Simulation summary

RPBE run on the coincidence interface of RuAl(110) with Ti(0001), matched at 10:18 surface cells, rotated by 5.3°, Ti strained by -2.2% and -4.2% (remark: not checked against measurements; an idealized interface; the partner is strained, as a thick film wouldn't be) finished: W_sep, cleavage plane in RuAl behind its interfacial layer = 3.54 J m⁻²
GGA-PBEsol run on coincidence interface of RuAl(110) with Ti-terminated TiN(111), 13:21 supercell match, relative rotation 11.3°, with the strain (1.7% and -1.2%) applied to TiN (remark: not checked against measurements; an idealized interface) finished: W_sep, cleavage plane in RuAl behind its interfacial layer = 4.35 J m⁻²